Computed values

At the PET-OMat-S (machine-learned potential) level, Hf3Se4 (C2/m) shows a volume of 22.2 Å³/atom.

According to r2SCAN, RuTi3 (Fm-3m, #225) has a volume of 15.7 Å³/atom.